First-principles data

Within PBEsol (partly with r2SCAN force constants) + T-matrix and Boltzmann transport, substitutional La on the Mg site in rock-salt MgO (defect charge +1, carrier-phonon scattering not included) (remark: the same calculation in r2SCAN missed its lab check on dopants that give free carriers; the defect's scattering is probably a little low) is found to have a threshold defect concentration (lowering the lattice thermal conductivity at 300 K by 10%) of 1.4e+19 cm⁻³ and a threshold defect concentration (lowering the lattice thermal conductivity at 300 K by 50%) of 2e+20 cm⁻³.
Within r2SCAN + T-matrix and Boltzmann transport, Ce on a lattice site in C (space group Fd$\bar{3}$m) (defect charge +2, carrier-phonon scattering not included) (remark: this method missed its lab check on dopants that give free carriers) is found to have a threshold defect concentration (lowering the lattice thermal conductivity at 300 K by 10%) of 8.8e+17 cm⁻³ and a threshold defect concentration (lowering the lattice thermal conductivity at 300 K by 50%) of 1.2e+19 cm⁻³.